According to DFT (r2SCAN), Ba5(BO3)3(CN) (C2221) has a percent change in lattice parameter a per 1% change in volume of 0.23, a per cent change in b-axis length for a unit-cell volume change of 1 per cent of 0.43 and a Δc/c$_{0}$ in percent at a ΔV/V$_{0}$ of 1% of 0.33.